Relaxed structures from a DFT study of these cases:
- MoCl5 adsorbed on a full inhibitor layer of aniline (bound by aniline → aniline*; 1.3 per nm²) on bare Ir(111)
- the reaction MoCl5 → MoCl4* + Cl* at a full inhibitor layer of aniline (bound by aniline → aniline*; 1.3 per nm²) on bare Ir(111)
- MoCl5 adsorbed on a full inhibitor layer of aniline (bound by aniline → aniline*; 1.3 per nm²), less one molecule per cell, on bare Ir(111)
- the reaction MoCl5 → MoCl4* + Cl* at a full inhibitor layer of aniline (bound by aniline → aniline*; 1.3 per nm²), less one molecule per cell, on bare Ir(111)

They can include metastable forms and reference structures, such as a clean host or a free molecule. Learned potentials proposed many of the starting structures, and made any amorphous part.

A slab (C12Cl5H14Ir100MoN2, net moment 1.1 μB), relaxed in r2SCAN+rVV10 with the first 50 atoms held:
134
Lattice="13.5546 0 0 -6.7773 11.7386 0 0 0 25" pbc="T T F"
Ir 0 1.565 6
Ir 2.711 1.565 6
Ir 5.422 1.565 6
Ir 8.133 1.565 6
Ir 10.844 1.565 6
Ir -1.355 3.913 6
Ir 1.356 3.913 6
Ir 4.066 3.913 6
Ir 6.777 3.913 6
Ir 9.488 3.913 6
Ir -2.711 6.261 6
Ir 0 6.261 6
Ir 2.711 6.261 6
Ir 5.422 6.261 6
Ir 8.133 6.261 6
Ir -4.066 8.608 6
Ir -1.355 8.608 6
Ir 1.356 8.608 6
Ir 4.066 8.608 6
Ir 6.777 8.608 6
Ir -5.422 10.956 6
Ir -2.711 10.956 6
Ir 0 10.956 6
Ir 2.711 10.956 6
Ir 5.422 10.956 6
Ir 1.355 0.783 8.213
Ir 4.066 0.783 8.213
Ir 6.777 0.783 8.213
Ir 9.488 0.783 8.213
Ir 12.199 0.783 8.213
Ir 0 3.13 8.213
Ir 2.711 3.13 8.213
Ir 5.422 3.13 8.213
Ir 8.133 3.13 8.213
Ir 10.844 3.13 8.213
Ir -1.356 5.478 8.213
Ir 1.355 5.478 8.213
Ir 4.066 5.478 8.213
Ir 6.777 5.478 8.213
Ir 9.488 5.478 8.213
Ir -2.711 7.826 8.213
Ir 0 7.826 8.213
Ir 2.711 7.826 8.213
Ir 5.422 7.826 8.213
Ir 8.133 7.826 8.213
Ir -4.066 10.174 8.213
Ir -1.355 10.174 8.213
Ir 1.355 10.174 8.213
Ir 4.066 10.174 8.213
Ir 6.777 10.174 8.213
Ir -0.001 0.022 10.386
Ir 2.71 0.01 10.379
Ir 5.43 0 10.42
Ir 8.118 0.007 10.433
Ir 10.833 0.002 10.389
Ir 4.061 2.349 10.405
Ir 6.764 2.33 10.415
Ir 9.489 2.333 10.438
Ir 1.357 2.363 10.392
Ir -2.691 4.704 10.425
Ir 0.004 4.699 10.447
Ir 2.719 4.687 10.392
Ir 5.421 4.682 10.397
Ir 8.138 4.672 10.38
Ir -1.342 7.039 10.392
Ir 1.353 7.047 10.39
Ir 4.068 7.038 10.361
Ir 6.802 7.022 10.409
Ir 9.493 7.023 10.411
Ir -2.702 9.381 10.379
Ir 0.003 9.386 10.401
Ir 2.698 9.388 10.398
Ir 5.425 9.388 10.367
Ir 8.13 9.382 10.352
Ir -1.356 2.35 10.473
Ir 6.771 3.926 12.52
Ir 2.764 6.297 12.52
Ir 5.43 6.293 12.548
Ir -4.123 8.63 12.526
Ir 4.105 8.612 12.547
Ir -5.443 10.9 12.528
Ir -2.759 10.93 12.512
Ir 2.735 10.949 12.535
Ir 5.43 10.917 12.54
Ir 0 1.526 12.612
Ir 2.674 1.5 12.624
Ir -1.316 3.935 12.625
Ir 1.399 3.948 12.603
Ir 9.494 3.941 12.607
Ir -2.72 6.295 12.608
Ir 0.053 6.294 12.615
Ir -1.414 8.632 12.618
Ir 6.773 8.615 12.555
Ir 8.075 1.535 12.671
Ir 10.844 1.525 12.725
Ir 5.35 1.55 12.691
Ir 4.119 3.985 12.717
Ir 8.128 6.221 12.655
Ir 1.442 8.629 12.708
Ir -0.03 10.927 12.688
C 1.972 2.09 14.616
C 1.99 3.562 14.639
C 0.005 7.036 14.639
C -1.269 7.778 14.61
C 3.146 1.277 14.709
N 0.639 1.531 14.71
C 4.513 1.861 14.712
C 3.35 4.128 14.746
N -2.435 6.926 14.702
C 1.187 7.913 14.746
C -1.36 9.204 14.701
C -0.158 10.081 14.708
C 4.535 3.333 14.772
C 1.114 9.337 14.764
Mo 9.731 3.1 14.857
H 0.626 0.57 15.042
Cl 8.32 5.455 15.017
H -3.279 7.414 14.992
H -2.296 9.636 15.045
H 3.037 0.254 15.059
Cl 10.925 1.01 15.109
Cl 7.775 1.756 15.087
Cl -1.494 4.002 15.059
H 3.42 5.143 15.126
H 2.096 7.454 15.121
H 1.975 9.884 15.134
H 5.443 3.788 15.156
H 0.003 2.107 15.266
H 1.254 4.01 15.31
H -2.283 6.112 15.3
H 0.011 6.18 15.317
H 5.208 1.371 15.393
H -0.214 10.929 15.392
Cl 9.7 3.512 17.195

A slab (C12Cl5H14Ir100MoN2, net moment 1.1 μB), relaxed in r2SCAN+rVV10 with the first 50 atoms held:
134
Lattice="13.5546 0 0 -6.7773 11.7386 0 0 0 25" pbc="T T F"
Ir 0 1.565 6
Ir 2.711 1.565 6
Ir 5.422 1.565 6
Ir 8.133 1.565 6
Ir 10.844 1.565 6
Ir -1.355 3.913 6
Ir 1.356 3.913 6
Ir 4.066 3.913 6
Ir 6.777 3.913 6
Ir 9.488 3.913 6
Ir -2.711 6.261 6
Ir 0 6.261 6
Ir 2.711 6.261 6
Ir 5.422 6.261 6
Ir 8.133 6.261 6
Ir -4.066 8.608 6
Ir -1.355 8.608 6
Ir 1.356 8.608 6
Ir 4.066 8.608 6
Ir 6.777 8.608 6
Ir -5.422 10.956 6
Ir -2.711 10.956 6
Ir 0 10.956 6
Ir 2.711 10.956 6
Ir 5.422 10.956 6
Ir 1.355 0.783 8.213
Ir 4.066 0.783 8.213
Ir 6.777 0.783 8.213
Ir 9.488 0.783 8.213
Ir 12.199 0.783 8.213
Ir 0 3.13 8.213
Ir 2.711 3.13 8.213
Ir 5.422 3.13 8.213
Ir 8.133 3.13 8.213
Ir 10.844 3.13 8.213
Ir -1.356 5.478 8.213
Ir 1.355 5.478 8.213
Ir 4.066 5.478 8.213
Ir 6.777 5.478 8.213
Ir 9.488 5.478 8.213
Ir -2.711 7.826 8.213
Ir 0 7.826 8.213
Ir 2.711 7.826 8.213
Ir 5.422 7.826 8.213
Ir 8.133 7.826 8.213
Ir -4.066 10.174 8.213
Ir -1.355 10.174 8.213
Ir 1.355 10.174 8.213
Ir 4.066 10.174 8.213
Ir 6.777 10.174 8.213
Ir 2.713 0.01 10.382
Ir 5.436 0.004 10.408
Ir 13.549 0.006 10.409
Ir -1.333 2.345 10.428
Ir 4.068 2.35 10.404
Ir 6.768 2.334 10.393
Ir 9.489 2.346 10.393
Ir 1.362 2.358 10.39
Ir -2.701 4.716 10.426
Ir 0.008 4.699 10.422
Ir 2.716 4.686 10.387
Ir 5.42 4.686 10.402
Ir 8.13 4.7 10.414
Ir -1.345 7.041 10.391
Ir 1.351 7.047 10.391
Ir 4.066 7.042 10.367
Ir 6.778 7.042 10.372
Ir 9.486 7.033 10.408
Ir -2.701 9.385 10.378
Ir 0.009 9.385 10.408
Ir 2.716 9.38 10.44
Ir 5.428 9.386 10.414
Ir 8.114 9.382 10.356
Ir 1.347 11.727 10.398
Ir 4.069 11.726 10.416
Ir 6.807 3.901 12.546
Ir 2.722 6.265 12.503
Ir 5.433 6.251 12.521
Ir -4.095 8.639 12.51
Ir -5.413 10.925 12.524
Ir -2.74 10.945 12.511
Ir 2.694 1.512 12.622
Ir -0.015 1.577 12.639
Ir 8.119 1.556 12.575
Ir 10.818 1.582 12.571
Ir -1.362 3.913 12.568
Ir 1.373 3.942 12.611
Ir 9.486 3.888 12.571
Ir -2.727 6.24 12.635
Ir 0.016 6.262 12.617
Ir 8.12 6.257 12.631
Ir -1.423 8.622 12.62
Ir 4.076 8.588 12.597
Ir 2.709 10.997 12.551
Ir 5.406 10.991 12.632
Ir 5.403 1.565 12.713
Ir 4.122 3.972 12.695
Ir 1.411 8.621 12.702
Ir -0.014 10.943 12.718
Ir 6.797 8.611 12.787
C 2.024 2.114 14.616
C 2.016 3.585 14.637
C -0.04 6.993 14.638
C -1.3 7.752 14.614
C 3.211 1.317 14.711
N 0.701 1.537 14.724
C 4.569 1.921 14.718
C 3.366 4.173 14.731
N -2.471 6.904 14.72
C 1.149 7.851 14.739
C -1.371 9.182 14.707
C -0.154 10.04 14.72
C 4.562 3.395 14.761
C 1.105 9.275 14.768
Cl 4.407 7.933 14.923
H -3.31 7.396 15.03
H 3.11 0.298 15.07
H 0.702 0.574 15.062
H 5.462 3.877 15.13
H 3.43 5.193 15.096
Cl 7.861 6.519 15.057
H 2.044 7.374 15.116
Mo 6.744 8.797 15.104
H -2.301 9.621 15.054
H 1.982 9.793 15.147
Cl 5.513 10.917 15.144
H 0.085 2.091 15.314
H 1.282 4.022 15.319
H -2.313 6.105 15.331
H -0.041 6.138 15.321
H 5.273 1.449 15.404
H -0.203 10.883 15.41
Cl -4.777 9.84 15.742
Cl 6.31 8.207 17.372

A slab (C12Cl5H14Ir100MoN2, net moment 1.1 μB), relaxed in r2SCAN+rVV10 with the first 50 atoms held:
134
Lattice="13.5546 0 0 -6.7773 11.7386 0 0 0 25" pbc="T T F"
Ir 0 1.565 6
Ir 2.711 1.565 6
Ir 5.422 1.565 6
Ir 8.133 1.565 6
Ir 10.844 1.565 6
Ir -1.355 3.913 6
Ir 1.356 3.913 6
Ir 4.066 3.913 6
Ir 6.777 3.913 6
Ir 9.488 3.913 6
Ir -2.711 6.261 6
Ir 0 6.261 6
Ir 2.711 6.261 6
Ir 5.422 6.261 6
Ir 8.133 6.261 6
Ir -4.066 8.608 6
Ir -1.355 8.608 6
Ir 1.356 8.608 6
Ir 4.066 8.608 6
Ir 6.777 8.608 6
Ir -5.422 10.956 6
Ir -2.711 10.956 6
Ir 0 10.956 6
Ir 2.711 10.956 6
Ir 5.422 10.956 6
Ir 1.355 0.783 8.213
Ir 4.066 0.783 8.213
Ir 6.777 0.783 8.213
Ir 9.488 0.783 8.213
Ir 12.199 0.783 8.213
Ir 0 3.13 8.213
Ir 2.711 3.13 8.213
Ir 5.422 3.13 8.213
Ir 8.133 3.13 8.213
Ir 10.844 3.13 8.213
Ir -1.356 5.478 8.213
Ir 1.355 5.478 8.213
Ir 4.066 5.478 8.213
Ir 6.777 5.478 8.213
Ir 9.488 5.478 8.213
Ir -2.711 7.826 8.213
Ir 0 7.826 8.213
Ir 2.711 7.826 8.213
Ir 5.422 7.826 8.213
Ir 8.133 7.826 8.213
Ir -4.066 10.174 8.213
Ir -1.355 10.174 8.213
Ir 1.355 10.174 8.213
Ir 4.066 10.174 8.213
Ir 6.777 10.174 8.213
Ir 2.713 0.009 10.379
Ir 5.433 0.005 10.414
Ir 13.548 0.008 10.41
Ir 6.763 2.336 10.394
Ir 9.49 2.345 10.392
Ir -1.337 2.355 10.447
Ir 1.359 2.36 10.393
Ir 4.066 2.351 10.407
Ir -2.695 4.707 10.445
Ir 2.714 4.686 10.391
Ir 5.414 4.686 10.398
Ir 8.127 4.699 10.407
Ir -1.342 7.036 10.394
Ir 1.35 7.046 10.39
Ir 4.067 7.042 10.36
Ir 6.782 7.05 10.39
Ir 9.491 7.029 10.413
Ir -2.7 9.383 10.381
Ir 0.005 9.386 10.407
Ir 2.701 9.387 10.401
Ir 5.434 9.389 10.391
Ir 8.12 9.382 10.354
Ir 1.34 11.73 10.394
Ir 4.067 11.729 10.405
Ir -0.001 4.693 10.456
Ir 6.799 3.905 12.544
Ir 2.75 6.289 12.517
Ir 5.417 6.27 12.541
Ir -4.093 8.638 12.517
Ir 4.07 8.6 12.539
Ir -5.413 10.921 12.519
Ir -2.742 10.941 12.514
Ir 2.711 10.985 12.543
Ir -0.003 1.544 12.624
Ir 2.694 1.507 12.617
Ir 8.112 1.556 12.572
Ir 10.805 1.558 12.562
Ir 1.397 3.941 12.599
Ir 9.459 3.882 12.562
Ir 8.127 6.237 12.62
Ir -2.729 6.273 12.624
Ir 0.043 6.285 12.605
Ir -1.415 8.625 12.617
Ir 5.399 10.966 12.621
Ir 5.398 1.563 12.72
Ir -1.368 3.906 12.653
Ir 4.121 3.978 12.705
Ir 1.437 8.629 12.706
Ir -0.015 10.943 12.72
Ir 6.771 8.609 12.758
C 1.988 2.101 14.619
C 1.997 3.571 14.637
C 0.024 6.992 14.64
C -1.254 7.72 14.621
C 3.171 1.297 14.712
N 0.66 1.539 14.707
C 4.536 1.897 14.723
C 3.345 4.152 14.744
N -2.405 6.849 14.707
C 1.201 7.872 14.746
C -1.36 9.146 14.711
C -0.159 10.03 14.723
C 4.537 3.371 14.772
C 1.118 9.294 14.773
Mo 6.711 8.572 15.023
H 3.065 0.275 15.068
H 0.629 0.591 15.083
Cl -1.522 3.82 15.062
H 5.438 3.847 15.148
H 3.414 5.172 15.11
Cl 7.942 6.427 15.13
H -3.241 7.296 15.083
H 2.118 7.422 15.114
H -2.299 9.565 15.065
H 1.98 9.837 15.148
Cl 5.467 10.71 15.132
H 0.01 2.15 15.217
H -2.2 5.981 15.216
H 1.236 4.018 15.281
H 0.031 6.112 15.286
H 5.237 1.418 15.407
H -0.224 10.874 15.41
Cl 4.872 7.508 15.97
Cl -5.014 9.631 16.036

A slab (C6Cl5H7Ir100MoN, net moment 1.1 μB), relaxed in r2SCAN+rVV10 with the first 50 atoms held:
120
Lattice="13.5546 0 0 -6.7773 11.7386 0 0 0 25" pbc="T T F"
Ir 0 1.565 6
Ir 2.711 1.565 6
Ir 5.422 1.565 6
Ir 8.133 1.565 6
Ir 10.844 1.565 6
Ir -1.355 3.913 6
Ir 1.356 3.913 6
Ir 4.066 3.913 6
Ir 6.777 3.913 6
Ir 9.488 3.913 6
Ir -2.711 6.261 6
Ir 0 6.261 6
Ir 2.711 6.261 6
Ir 5.422 6.261 6
Ir 8.133 6.261 6
Ir -4.066 8.608 6
Ir -1.355 8.608 6
Ir 1.356 8.608 6
Ir 4.066 8.608 6
Ir 6.777 8.608 6
Ir -5.422 10.956 6
Ir -2.711 10.956 6
Ir 0 10.956 6
Ir 2.711 10.956 6
Ir 5.422 10.956 6
Ir 1.355 0.783 8.213
Ir 4.066 0.783 8.213
Ir 6.777 0.783 8.213
Ir 9.488 0.783 8.213
Ir 12.199 0.783 8.213
Ir 0 3.13 8.213
Ir 2.711 3.13 8.213
Ir 5.422 3.13 8.213
Ir 8.133 3.13 8.213
Ir 10.844 3.13 8.213
Ir -1.356 5.478 8.213
Ir 1.355 5.478 8.213
Ir 4.066 5.478 8.213
Ir 6.777 5.478 8.213
Ir 9.488 5.478 8.213
Ir -2.711 7.826 8.213
Ir 0 7.826 8.213
Ir 2.711 7.826 8.213
Ir 5.422 7.826 8.213
Ir 8.133 7.826 8.213
Ir -4.066 10.174 8.213
Ir -1.355 10.174 8.213
Ir 1.355 10.174 8.213
Ir 4.066 10.174 8.213
Ir 6.777 10.174 8.213
Ir 0.005 0.006 10.386
Ir 2.704 0.008 10.385
Ir 5.42 0.017 10.393
Ir 8.133 0.004 10.397
Ir -1.342 2.329 10.44
Ir 6.767 2.34 10.399
Ir 9.503 2.333 10.426
Ir 1.36 2.351 10.395
Ir 4.062 2.355 10.406
Ir -2.7 4.684 10.384
Ir 0.014 4.68 10.402
Ir 2.717 4.686 10.391
Ir 5.41 4.691 10.403
Ir 8.129 4.69 10.387
Ir -1.352 7.035 10.378
Ir 1.361 7.04 10.376
Ir 4.07 7.042 10.388
Ir 9.49 7.035 10.375
Ir 6.776 7.067 10.417
Ir -2.709 9.394 10.379
Ir 0.002 9.397 10.38
Ir 2.723 9.396 10.44
Ir 5.406 9.387 10.416
Ir 8.131 9.383 10.377
Ir 4.051 11.731 10.424
Ir 6.815 3.927 12.55
Ir 2.682 6.291 12.529
Ir 5.448 6.264 12.548
Ir -4.043 8.589 12.545
Ir 1.293 8.579 12.545
Ir -5.42 10.92 12.512
Ir -2.703 10.898 12.539
Ir -0.034 10.958 12.544
Ir 0.009 1.54 12.613
Ir 2.708 1.499 12.623
Ir 8.1 1.574 12.557
Ir 10.831 1.6 12.645
Ir -1.357 3.942 12.559
Ir 1.364 3.944 12.623
Ir 9.491 3.939 12.565
Ir 8.152 6.249 12.56
Ir -2.707 6.255 12.559
Ir -0.009 6.259 12.559
Ir -1.363 8.59 12.557
Ir 6.812 8.593 12.635
Ir 5.419 10.964 12.576
Ir 5.398 1.557 12.722
Ir 4.116 3.976 12.699
Ir 4.052 8.579 12.726
Ir 2.657 10.949 12.718
C 2.003 2.073 14.622
C 1.991 3.544 14.644
C 3.195 1.283 14.716
N 0.682 1.489 14.713
C 4.55 1.898 14.724
C 3.336 4.141 14.741
C 4.535 3.37 14.77
Mo 4.418 10.411 14.82
Cl 6.783 9.346 14.949
H 0.683 0.524 15.043
Cl 11.13 1.256 15.001
H 3.112 0.257 15.064
H 5.433 3.852 15.14
H 3.382 5.161 15.11
Cl 3.856 8.081 15.077
Cl 2.058 10.85 15.051
H 0.036 2.031 15.286
H 1.247 3.987 15.309
H 5.263 1.422 15.397
Cl 4.818 10.653 17.125

A slab (C6Cl5H7Ir100MoN, net moment 1.1 μB), relaxed in r2SCAN+rVV10 with the first 50 atoms held:
120
Lattice="13.5546 0 0 -6.7773 11.7386 0 0 0 25" pbc="T T F"
Ir 0 1.565 6
Ir 2.711 1.565 6
Ir 5.422 1.565 6
Ir 8.133 1.565 6
Ir 10.844 1.565 6
Ir -1.355 3.913 6
Ir 1.356 3.913 6
Ir 4.066 3.913 6
Ir 6.777 3.913 6
Ir 9.488 3.913 6
Ir -2.711 6.261 6
Ir 0 6.261 6
Ir 2.711 6.261 6
Ir 5.422 6.261 6
Ir 8.133 6.261 6
Ir -4.066 8.608 6
Ir -1.355 8.608 6
Ir 1.356 8.608 6
Ir 4.066 8.608 6
Ir 6.777 8.608 6
Ir -5.422 10.956 6
Ir -2.711 10.956 6
Ir 0 10.956 6
Ir 2.711 10.956 6
Ir 5.422 10.956 6
Ir 1.355 0.783 8.213
Ir 4.066 0.783 8.213
Ir 6.777 0.783 8.213
Ir 9.488 0.783 8.213
Ir 12.199 0.783 8.213
Ir 0 3.13 8.213
Ir 2.711 3.13 8.213
Ir 5.422 3.13 8.213
Ir 8.133 3.13 8.213
Ir 10.844 3.13 8.213
Ir -1.356 5.478 8.213
Ir 1.355 5.478 8.213
Ir 4.066 5.478 8.213
Ir 6.777 5.478 8.213
Ir 9.488 5.478 8.213
Ir -2.711 7.826 8.213
Ir 0 7.826 8.213
Ir 2.711 7.826 8.213
Ir 5.422 7.826 8.213
Ir 8.133 7.826 8.213
Ir -4.066 10.174 8.213
Ir -1.355 10.174 8.213
Ir 1.355 10.174 8.213
Ir 4.066 10.174 8.213
Ir 6.777 10.174 8.213
Ir 0.005 0.01 10.396
Ir 2.711 0.011 10.388
Ir 5.421 0.016 10.401
Ir 8.128 0.034 10.429
Ir 10.842 0.009 10.387
Ir -1.333 2.343 10.439
Ir 6.766 2.342 10.414
Ir 9.495 2.344 10.381
Ir 1.363 2.358 10.399
Ir 4.061 2.353 10.411
Ir -2.697 4.694 10.429
Ir 0 4.682 10.439
Ir 2.716 4.686 10.398
Ir 5.416 4.686 10.399
Ir 8.137 4.683 10.388
Ir -1.362 7.031 10.401
Ir 1.35 7.041 10.383
Ir 4.064 7.044 10.368
Ir 6.788 7.031 10.395
Ir 9.486 7.017 10.438
Ir -2.71 9.389 10.378
Ir 0 9.405 10.384
Ir 2.708 9.402 10.38
Ir 5.421 9.39 10.374
Ir 8.135 9.381 10.367
Ir 10.838 1.516 12.544
Ir 6.768 3.922 12.517
Ir 2.708 6.326 12.543
Ir 5.396 6.305 12.537
Ir -4.074 8.636 12.549
Ir -5.431 10.897 12.532
Ir -2.703 10.907 12.542
Ir 0.002 1.515 12.631
Ir 2.706 1.494 12.624
Ir -1.321 3.899 12.628
Ir 1.389 3.947 12.619
Ir 9.475 3.887 12.612
Ir 0.031 6.286 12.558
Ir 8.093 6.29 12.634
Ir -1.333 8.631 12.553
Ir 1.353 8.626 12.562
Ir 4.064 8.625 12.556
Ir 6.769 8.621 12.55
Ir 2.712 10.942 12.564
Ir 5.409 10.933 12.561
Ir -0.005 10.954 12.566
Ir 5.383 1.546 12.702
Ir 8.149 1.579 12.667
Ir 4.113 3.989 12.704
Ir -2.687 6.315 12.688
C 2.021 2.062 14.62
C 2.006 3.535 14.646
C 3.216 1.277 14.714
N 0.702 1.468 14.72
C 4.571 1.892 14.717
C 3.351 4.131 14.747
C 4.554 3.363 14.769
Mo 9.703 4.588 14.893
H 0.728 0.495 15.016
Cl 8.375 2.272 14.988
Cl -1.594 3.613 15.04
Cl 7.716 5.968 15.026
H 3.137 0.25 15.062
H 5.452 3.843 15.146
H 3.395 5.15 15.116
Cl -2.624 6.64 15.081
H 0.072 2.002 15.321
H 1.256 3.976 15.307
H 5.293 1.416 15.381
Cl 9.543 4.213 17.209

A slab (C6Cl5H7Ir100MoN, net moment 1 μB), relaxed in r2SCAN+rVV10 with the first 50 atoms held:
120
Lattice="13.5546 0 0 -6.7773 11.7386 0 0 0 25" pbc="T T F"
Ir 0 1.565 6
Ir 2.711 1.565 6
Ir 5.422 1.565 6
Ir 8.133 1.565 6
Ir 10.844 1.565 6
Ir -1.355 3.913 6
Ir 1.356 3.913 6
Ir 4.066 3.913 6
Ir 6.777 3.913 6
Ir 9.488 3.913 6
Ir -2.711 6.261 6
Ir 0 6.261 6
Ir 2.711 6.261 6
Ir 5.422 6.261 6
Ir 8.133 6.261 6
Ir -4.066 8.608 6
Ir -1.355 8.608 6
Ir 1.356 8.608 6
Ir 4.066 8.608 6
Ir 6.777 8.608 6
Ir -5.422 10.956 6
Ir -2.711 10.956 6
Ir 0 10.956 6
Ir 2.711 10.956 6
Ir 5.422 10.956 6
Ir 1.355 0.783 8.213
Ir 4.066 0.783 8.213
Ir 6.777 0.783 8.213
Ir 9.488 0.783 8.213
Ir 12.199 0.783 8.213
Ir 0 3.13 8.213
Ir 2.711 3.13 8.213
Ir 5.422 3.13 8.213
Ir 8.133 3.13 8.213
Ir 10.844 3.13 8.213
Ir -1.356 5.478 8.213
Ir 1.355 5.478 8.213
Ir 4.066 5.478 8.213
Ir 6.777 5.478 8.213
Ir 9.488 5.478 8.213
Ir -2.711 7.826 8.213
Ir 0 7.826 8.213
Ir 2.711 7.826 8.213
Ir 5.422 7.826 8.213
Ir 8.133 7.826 8.213
Ir -4.066 10.174 8.213
Ir -1.355 10.174 8.213
Ir 1.355 10.174 8.213
Ir 4.066 10.174 8.213
Ir 6.777 10.174 8.213
Ir 0.001 0.015 10.391
Ir 2.713 0.007 10.384
Ir 5.419 0.009 10.39
Ir 8.129 0.004 10.382
Ir 10.842 0.02 10.408
Ir -1.345 2.338 10.442
Ir 6.765 2.343 10.394
Ir 9.499 2.348 10.413
Ir 1.363 2.357 10.397
Ir 4.063 2.354 10.411
Ir -2.704 4.695 10.381
Ir 0.011 4.685 10.395
Ir 2.718 4.689 10.397
Ir 5.41 4.685 10.405
Ir 8.13 4.69 10.398
Ir -4.065 7.039 10.417
Ir -1.362 7.041 10.394
Ir 1.354 7.042 10.386
Ir 4.067 7.038 10.373
Ir 6.796 7.032 10.406
Ir -2.708 9.376 10.433
Ir -0.015 9.386 10.413
Ir 2.709 9.399 10.377
Ir 5.423 9.396 10.375
Ir 8.137 9.38 10.374
Ir 6.796 3.899 12.543
Ir 9.496 3.902 12.544
Ir 0.03 6.251 12.544
Ir 2.714 6.32 12.542
Ir 6.744 8.618 12.545
Ir -5.445 10.925 12.515
Ir -2.694 10.953 12.533
Ir 0 1.539 12.618
Ir 2.696 1.506 12.627
Ir 8.105 1.556 12.561
Ir 10.825 1.556 12.641
Ir -1.344 3.934 12.554
Ir 1.365 3.95 12.622
Ir 8.087 6.243 12.646
Ir 5.419 6.293 12.55
Ir -1.31 8.633 12.638
Ir 1.379 8.627 12.553
Ir 4.069 8.622 12.558
Ir 2.701 10.944 12.557
Ir 5.415 10.926 12.552
Ir 0.011 10.981 12.564
Ir 5.396 1.559 12.741
Ir 4.11 3.985 12.705
Ir -2.664 6.209 12.694
Ir -4.09 8.654 12.659
C 1.97 2.097 14.63
C 1.973 3.568 14.648
C 3.156 1.296 14.724
N 0.638 1.529 14.713
C 4.518 1.902 14.733
C 3.322 4.153 14.747
C 4.515 3.375 14.779
Mo -3.145 6.949 14.826
H 0.625 0.569 15.049
Cl 10.897 1.699 14.982
H 3.066 0.273 15.078
H 3.374 5.175 15.108
Cl 8.208 5.948 15.087
Cl -1.184 8.372 15.082
Cl -4.357 9.029 15.065
H 5.416 3.849 15.154
H -0.025 2.088 15.254
H 1.226 4.021 15.303
H 5.224 1.42 15.409
Cl -2.272 5.492 16.366

A slab (C6Cl5H7Ir100MoN, net moment 1.2 μB), relaxed in r2SCAN+rVV10 with the first 50 atoms held:
120
Lattice="13.5546 0 0 -6.7773 11.7386 0 0 0 25" pbc="T T F"
Ir 0 1.565 6
Ir 2.711 1.565 6
Ir 5.422 1.565 6
Ir 8.133 1.565 6
Ir 10.844 1.565 6
Ir -1.355 3.913 6
Ir 1.356 3.913 6
Ir 4.066 3.913 6
Ir 6.777 3.913 6
Ir 9.488 3.913 6
Ir -2.711 6.261 6
Ir 0 6.261 6
Ir 2.711 6.261 6
Ir 5.422 6.261 6
Ir 8.133 6.261 6
Ir -4.066 8.608 6
Ir -1.355 8.608 6
Ir 1.356 8.608 6
Ir 4.066 8.608 6
Ir 6.777 8.608 6
Ir -5.422 10.956 6
Ir -2.711 10.956 6
Ir 0 10.956 6
Ir 2.711 10.956 6
Ir 5.422 10.956 6
Ir 1.355 0.783 8.213
Ir 4.066 0.783 8.213
Ir 6.777 0.783 8.213
Ir 9.488 0.783 8.213
Ir 12.199 0.783 8.213
Ir 0 3.13 8.213
Ir 2.711 3.13 8.213
Ir 5.422 3.13 8.213
Ir 8.133 3.13 8.213
Ir 10.844 3.13 8.213
Ir -1.356 5.478 8.213
Ir 1.355 5.478 8.213
Ir 4.066 5.478 8.213
Ir 6.777 5.478 8.213
Ir 9.488 5.478 8.213
Ir -2.711 7.826 8.213
Ir 0 7.826 8.213
Ir 2.711 7.826 8.213
Ir 5.422 7.826 8.213
Ir 8.133 7.826 8.213
Ir -4.066 10.174 8.213
Ir -1.355 10.174 8.213
Ir 1.355 10.174 8.213
Ir 4.066 10.174 8.213
Ir 6.777 10.174 8.213
Ir 2.701 0.003 10.416
Ir 5.418 0.016 10.389
Ir 8.131 0.003 10.387
Ir -1.33 2.329 10.43
Ir 6.761 2.343 10.39
Ir 9.489 2.348 10.393
Ir 1.363 2.351 10.402
Ir 4.061 2.352 10.411
Ir -2.704 4.687 10.385
Ir 0.013 4.684 10.402
Ir 2.716 4.685 10.389
Ir 5.418 4.689 10.394
Ir 8.129 4.703 10.412
Ir -1.356 7.036 10.383
Ir 1.357 7.042 10.38
Ir 4.068 7.041 10.385
Ir 6.772 7.045 10.365
Ir 9.476 7.028 10.401
Ir -5.421 9.392 10.371
Ir -2.713 9.392 10.377
Ir -0.002 9.396 10.381
Ir 2.729 9.39 10.413
Ir 5.412 9.395 10.429
Ir 4.076 11.733 10.404
Ir -6.774 11.733 10.47
Ir 6.812 3.905 12.543
Ir 5.423 6.249 12.518
Ir 2.672 6.296 12.525
Ir -4.027 8.587 12.531
Ir -2.676 10.908 12.537
Ir 2.713 1.522 12.628
Ir -0.014 1.584 12.649
Ir 8.122 1.558 12.567
Ir 10.808 1.591 12.561
Ir -1.364 3.929 12.565
Ir 9.503 3.911 12.563
Ir 1.363 3.957 12.618
Ir -2.697 6.249 12.558
Ir -0.018 6.269 12.557
Ir -1.348 8.598 12.556
Ir 1.324 8.617 12.552
Ir 6.815 8.58 12.556
Ir -5.382 10.902 12.604
Ir -0.002 10.97 12.562
Ir 2.671 10.968 12.554
Ir 5.407 1.56 12.727
Ir 4.114 3.978 12.685
Ir 8.113 6.271 12.651
Ir 4.016 8.591 12.689
Ir 5.38 10.983 12.704
C 2.013 2.159 14.631
C 2.02 3.626 14.643
C 3.201 1.361 14.721
N 0.677 1.605 14.732
C 4.561 1.962 14.726
C 3.368 4.212 14.729
C 4.562 3.433 14.761
Mo 6.095 8.991 14.836
Cl 7.422 6.712 14.951
Cl -5.318 10.268 14.989
H 3.12 0.346 15.089
H 0.664 0.654 15.105
H 5.464 3.916 15.123
H 3.428 5.238 15.08
Cl 3.87 8.107 15.065
Cl 5.068 11.163 15.101
H 0.065 2.199 15.287
H 1.279 4.086 15.299
H 5.268 1.48 15.4
Cl 6.398 8.739 17.157
